According to SevenNet-0 (machine-learned potential), ScInGa$_{2}$O$_{6}$ (space group Cm) has a shear modulus (VRH average) of 53.72 GPa, a VRH Young's modulus of 141.9 GPa, a highest Γ-point phonon frequency of the simulation cell of 678.1 cm⁻¹ and a formation energy referenced to the C2/m phases of InGaO$_{3}$ and ScGaO$_{3}$ of 3.432 meV/atom.

At the PET-MAD-S 1.6 (machine-learned potential) level, TaNbRu$_{2}$ (space group P4/mmm) shows a shear modulus (VRH average) of 49.55 GPa, a VRH Young's modulus of 137.0 GPa, a C$_{11}$ of 318.0 GPa, a C$_{12}$ of 125.5 GPa, a C$_{13}$ of 150.8 GPa and a C$_{33}$ of 262.2 GPa.

According to PET-OMAD-S+D3(BJ) (machine-learned potential), Al$_{4}$AsP$_{3}$ (space group P$\bar{4}$3m) has a shear modulus (VRH average) of 39.99 GPa, a VRH Young's modulus of 103.4 GPa, a highest Γ-point phonon frequency of the simulation cell of 433.9 cm⁻¹, a formation energy referenced to the F$\bar{4}$3m phases of AlAs and AlP of 3.479 meV/atom, a polycrystalline Poisson's ratio ν (Hill average) of 0.292 and an empirical-model Hv of 6.039 GPa.

According to PET-OMat-S (machine-learned potential), Cr$_{4}$Mo$_{3}$WN$_{8}$ (space group P$\bar{3}$m1) has a shear modulus (VRH average) of 185.4 GPa, a VRH Young's modulus of 452.6 GPa, a C$_{11}$ of 412.3 GPa, a C$_{12}$ of 103.1 GPa, a C$_{13}$ of 219.8 GPa and a C$_{33}$ of 654.7 GPa.

At the PBE+D3(BJ) level, SnGeS$_{4}$ (space group I4$_{1}$/a) shows a shear modulus (VRH average) of 15.38 GPa, a VRH Young's modulus of 39.30 GPa, a highest Γ-point phonon frequency of the simulation cell of 418.6 cm⁻¹, a formation energy referenced to the P42/nmc phases of GeS$_{2}$ and SnS$_{2}$ of -2.911 meV/atom and a polycrystalline Poisson's ratio ν (Hill average) of 0.277.

At the DFT (PBE) level, BaSrZrTiO$_{6}$ (space group F$\bar{4}$3m) shows a shear modulus (VRH average) of 92.83 GPa, a VRH Young's modulus of 233.0 GPa, a highest Γ-point phonon frequency of the simulation cell of 779.5 cm⁻¹, a polycrystalline Poisson's ratio ν (Hill average) of 0.255, a polycrystalline longitudinal sound velocity of 7.109 km s⁻¹ and a speed of sound (shear waves, polycrystal) of 4.077 km s⁻¹.

At the PET-OMat-S (machine-learned potential) level, Zr$_{4}$AsP$_{7}$ (space group Pm) shows a shear modulus (VRH average) of 80.26 GPa, a VRH Young's modulus of 196.6 GPa, a highest Γ-point phonon frequency of the simulation cell of 371.9 cm⁻¹ and a formation energy referenced to the Pnma phases of ZrAs$_{2}$ and ZrP$_{2}$ of 14.22 meV/atom.

At the MACE-MPA-0 (machine-learned potential) level, Ta$_{4}$V (space group Fmmm) shows a shear modulus (VRH average) of 45.00 GPa and a VRH Young's modulus of 125.3 GPa.

At the EAM (force field) level, FePtNi (space group P3m1) shows a shear modulus (VRH average) of 47.57 GPa, a VRH Young's modulus of 130.5 GPa, a C$_{11}$ of 272.1 GPa, a C$_{12}$ of 146.9 GPa, a C$_{13}$ of 108.9 GPa and a C$_{33}$ of 260.8 GPa.

According to Stillinger-Weber (force field), Cd$_{2}$Zn$_{2}$Se$_{3}$S (space group Fmm2) has a shear modulus (VRH average) of 32.67 GPa, a VRH Young's modulus of 83.90 GPa, a highest Γ-point phonon frequency of the simulation cell of 415.7 cm⁻¹ and a formation energy referenced to the P$\bar{4}$m2 phases of CdZnS$_{2}$ and CdZnSe$_{2}$ of 3.610 meV/atom.

At the PET-OMAD-S+D3(BJ) (machine-learned potential) level, Zn$_{6}$Ga$_{2}$AlBN$_{8}$ (space group P1) shows a shear modulus (VRH average) of 30.14 GPa, a VRH Young's modulus of 82.46 GPa, a highest Γ-point phonon frequency of the simulation cell of 850.6 cm⁻¹, a formation energy referenced to the Cc phases of Zn$_{3}$GaAlN$_{4}$ and Zn$_{3}$GaBN$_{4}$ of -2.324 meV/atom, a polycrystalline Poisson's ratio ν (Hill average) of 0.368 and a polycrystalline longitudinal sound velocity of 5.443 km s⁻¹.

According to r2SCAN meta-GGA, ilmenite lithium niobate has a shear modulus (VRH average) of 40.81 GPa, a VRH Young's modulus of 106.4 GPa, a C$_{11}$ of 225.4 GPa, a C$_{12}$ of 109.5 GPa, a C$_{13}$ of 19.30 GPa and a C$_{33}$ of 132.3 GPa. Experimentally, LiNbO3 (R3c) has a Young's modulus of 170 GPa. Experimentally, LiNbO3 (trigonal, R3c) has a shear modulus of 66.86 GPa (single crystal, 298 K, Hill average of single-crystal constants, adiabatic, ultrasonic pulse).

At the PET-OMat-S+D3(BJ) (machine-learned potential) level, GeSSe (space group P3m1) shows a shear modulus (VRH average) of 16.97 GPa, a VRH Young's modulus of 44.08 GPa, a C$_{11}$ of 113.0 GPa, a C$_{12}$ of 44.49 GPa, a C$_{13}$ of 17.61 GPa and a C$_{33}$ of 28.90 GPa.

According to SevenNet-l3i5 (machine-learned potential), TiMo$_{5}$Co$_{4}$Si$_{6}$ (space group Amm2) has a shear modulus (VRH average) of 62.21 GPa, a VRH Young's modulus of 169.5 GPa, a highest Γ-point phonon frequency of the simulation cell of 490.1 cm⁻¹ and a formation energy referenced to the Cmcm phases of Ti$_{3}$Co$_{2}$Si$_{3}$ and Mo$_{3}$Co$_{2}$Si$_{3}$ of -4.305 meV/atom.

According to DFT (PBE), Cd2Zn2S3Te (space group P3m1) has a shear modulus (VRH average) of 19.43 GPa, a VRH Young's modulus of 51.81 GPa, a C$_{11}$ of 75.07 GPa, a C$_{12}$ of 38.22 GPa and a C$_{13}$ of 35.12 GPa.

At the PET-OMat-S (machine-learned potential) level, SnSi7C8 (space group Cm) shows a shear modulus (VRH average) of 160.6 GPa, a VRH Young's modulus of 376.7 GPa, a polycrystalline Poisson's ratio ν (Hill average) of 0.173 and an empirical-model Hv of 24.25 GPa.

At the PET-OMat-S (machine-learned potential) level, Y$_{2}$STe$_{2}$ (space group Amm2) shows a shear modulus (VRH average) of 16.31 GPa, a VRH Young's modulus of 43.85 GPa, a polycrystalline Poisson's ratio ν (Hill average) of 0.345, a polycrystalline longitudinal sound velocity of 3.905 km s⁻¹, a speed of sound (shear waves, polycrystal) of 1.901 km s⁻¹ and a Debye temperature derived from elastic moduli of 195.8 K.

According to DFT-LDA, Cd$_{2}$STe (space group Pmn2$_{1}$) has a shear modulus (VRH average) of 16.77 GPa, a VRH Young's modulus of 45.50 GPa, a polycrystalline Poisson's ratio ν (Hill average) of 0.357, a polycrystalline longitudinal sound velocity of 3.674 km s⁻¹, a speed of sound (shear waves, polycrystal) of 1.732 km s⁻¹ and a Debye temperature derived from elastic moduli of 189.9 K.

At the PET-MAD-S 1.6 (machine-learned potential) level, Al$_{2}$CoRu (space group P4/mmm) shows a shear modulus (VRH average) of 133.1 GPa, a VRH Young's modulus of 327.6 GPa, a formation energy referenced to the Pm$\bar{3}$m phases of AlRu and AlCo of -24.76 meV/atom, a polycrystalline Poisson's ratio ν (Hill average) of 0.230, a polycrystalline longitudinal sound velocity of 7.284 km s⁻¹ and a speed of sound (shear waves, polycrystal) of 4.311 km s⁻¹.

At the PET-OMat-S (machine-learned potential) level, Al$_{3}$V$_{3}$C$_{4}$O$_{4}$ (space group Pm) shows a shear modulus (VRH average) of 35.55 GPa and a VRH Young's modulus of 94.00 GPa.

At the PET-OMat-S+D3(BJ) (machine-learned potential) level, BiSbTe$_{2}$Se (space group R3m) shows a shear modulus (VRH average) of 18.31 GPa, a VRH Young's modulus of 46.99 GPa, a C$_{11}$ of 64.92 GPa, a C$_{12}$ of 20.10 GPa, a C$_{13}$ of 26.44 GPa and a C$_{33}$ of 50.20 GPa.

At the MACE-MPA-0 (machine-learned potential) level, Ba$_{4}$ZrTiSn$_{2}$O$_{12}$ (space group I4/mmm) shows a shear modulus (VRH average) of 83.43 GPa, a VRH Young's modulus of 208.9 GPa, a highest Γ-point phonon frequency of the simulation cell of 710.0 cm⁻¹ and a formation energy referenced to the P4/mmm phases of Ba$_{2}$TiSnO$_{6}$ and Ba$_{2}$ZrSnO$_{6}$ of -1.212 meV/atom.

According to PET-OMAD-S (machine-learned potential), Ti$_{2}$VMoN$_{2}$ (space group Imm2) has a shear modulus (VRH average) of 90.42 GPa, a VRH Young's modulus of 235.4 GPa, a polycrystalline Poisson's ratio ν (Hill average) of 0.302, a polycrystalline longitudinal sound velocity of 7.037 km s⁻¹, a speed of sound (shear waves, polycrystal) of 3.748 km s⁻¹ and a Debye temperature derived from elastic moduli of 550.2 K.

According to PET-MAD-S 1.6 (machine-learned potential), zinc-blende SiGe has a shear modulus (VRH average) of 46.58 GPa, a VRH Young's modulus of 116.6 GPa, a C$_{11}$ of 123.4 GPa, a C$_{12}$ of 55.57 GPa and a C$_{44}$ of 57.60 GPa.

At the PET-MAD-S 1.6 (machine-learned potential) level, HgSnNP (space group P3m1) shows a shear modulus (VRH average) of 25.58 GPa, a VRH Young's modulus of 68.50 GPa, a C$_{11}$ of 114.8 GPa, a C$_{12}$ of 55.86 GPa, a C$_{13}$ of 36.94 GPa and a C$_{33}$ of 148.8 GPa.

According to MACE-MPA-0 (machine-learned potential), InAlGa₂O₆ (space group R3, rhombohedral) has a shear modulus (VRH average) of 82.63 GPa, a VRH Young's modulus of 215.9 GPa, a C$_{11}$ of 332.0 GPa, a C$_{12}$ of 152.4 GPa, a C$_{13}$ of 108.4 GPa and a C$_{33}$ of 285.4 GPa.

At the MACE-MPA-0 (machine-learned potential) level, HfZrVTiO8 (space group Pm) shows a shear modulus (VRH average) of 18.79 GPa, a VRH Young's modulus of 52.63 GPa, a highest Γ-point phonon frequency of the simulation cell of 960.5 cm⁻¹, a formation energy referenced to the Pm phases of HfZr$_{2}$TiO$_{8}$ and HfV$_{2}$TiO$_{8}$ of -0.051 meV/atom, a polycrystalline Poisson's ratio ν (Hill average) of 0.401 and a polycrystalline longitudinal sound velocity of 5.627 km s⁻¹.

At the SevenNet-l3i5 (machine-learned potential) level, Pd$_{5}$Au$_{3}$ (space group I4/mmm) shows a shear modulus (VRH average) of 43.43 GPa, a VRH Young's modulus of 119.3 GPa, a highest Γ-point phonon frequency of the simulation cell of 172.7 cm⁻¹, a mixing enthalpy (reference states: Au and Pd, both in space group Fm$\bar{3}$m) of -74.23 meV/atom, a polycrystalline Poisson's ratio ν (Hill average) of 0.373 and a polycrystalline longitudinal sound velocity of 3.886 km s⁻¹.

At the SevenNet-0 (machine-learned potential) level, Ca4BiSbO (space group Cmcm) shows a shear modulus (VRH average) of 20.14 GPa, a VRH Young's modulus of 52.14 GPa, a highest Γ-point phonon frequency of the simulation cell of 324.8 cm⁻¹, a formation energy referenced to the I4/mmm phases of Ca$_{4}$Sb$_{2}$O and Ca$_{4}$Bi$_{2}$O of 2.465 meV/atom, a polycrystalline Poisson's ratio ν (Hill average) of 0.295 and a polycrystalline longitudinal sound velocity of 3.910 km s⁻¹.

At the MACE-MPA-0+D3(BJ) (machine-learned potential) level, Ba$_{2}$ZrPbO$_{6}$ (space group Fm$\bar{3}$m) shows a shear modulus (VRH average) of 69.94 GPa, a VRH Young's modulus of 179.0 GPa, a C$_{11}$ of 244.5 GPa, a C$_{12}$ of 80.87 GPa and a C$_{44}$ of 62.99 GPa.

At the DFT (PBEsol) level, CdZnO2 (space group P3m1) (remark: doubtful) shows a shear modulus (VRH average) of 24.16 GPa, a VRH Young's modulus of 67.82 GPa, a C$_{11}$ of 143.8 GPa, a C$_{12}$ of 93.66 GPa, a C$_{13}$ of 98.12 GPa and a C$_{33}$ of 200.5 GPa.

At the PET-MAD-S 1.6 (machine-learned potential) level, Ga$_{2}$Al$_{2}$SbAs$_{3}$ (space group P3m1) shows a shear modulus (VRH average) of 36.69 GPa, a VRH Young's modulus of 92.16 GPa, a C$_{11}$ of 115.2 GPa, a C$_{12}$ of 42.92 GPa, a C$_{13}$ of 28.02 GPa and a C$_{33}$ of 138.4 GPa.